| formula | case | functional | remark | mass-weighted atomic displacement between the relaxed +2 and +1 charge states [amu^½ Å] | largest atom displacement on changing charge state, +2/+1 [Å] |
|---|---|---|---|---|---|
| β-Si3N4 | Os atom occupying a Si lattice site (Os_Si), total spin moment of 2 μB in the +2 charge state and 1 μB in the +1 charge state | DFT-HSE06 | the spin is unsure | 0.85 | 0.04 |